First-principles data

B2 nickel monoaluminide (space group Pm-3m), lattice fixed to that of NiMn / PBEsol / theoretical band gap: 0.00 eV [experimental value: unstrained NiAl (CsCl structure, Pm-3m): band gap 0 eV (metallic, no gap)]
Zn$_{3}$MgO$_{4}$ (space group P3m1), (0001) plane strained biaxially by -0.5% / rigid-ion Morse (force field) / volume per atom: 11.7 Å³ per atom
Mg$_{3}$SeTe$_{2}$ (space group P3m1) / r2SCAN+D3(BJ) / electron band mass: 0.24 mₑ
NbTa (space group Cmmm) / LDA / volume per atom: 17.2 Å³ per atom
Ti5Co11 (space group P4mm) / MEAM (force field) / Hill-averaged shear modulus G$_{H}$: 68.18 GPa / Hill Young's modulus E$_{H}$: 181.9 GPa / C$_{11}$: 247.6 GPa / C$_{12}$: 144.3 GPa / C$_{13}$: 161.8 GPa / C$_{33}$: 213.5 GPa
Ni$_{2}$CdSi (space group P6$_{3}$/mmc) / SevenNet-l3i5 (machine-learned potential) / C$_{44}$: 54.84 GPa / Poisson's ratio (Hill): 0.312 / v$_{L}$ (polycrystal): 4.844 km/s / polycrystalline shear wave velocity: 2.534 km/s / elastic Debye temperature θ$_{D}$: 350.1 K
NbTaP$_{2}$ (space group C2) / PBE0 / theoretical band gap: 0.00 eV
WSTe, sheet, -1% biaxial strain in its plane / Stillinger-Weber (force field) (remark: without LO-TO splitting) / highest Γ-point phonon frequency: 484 cm^-1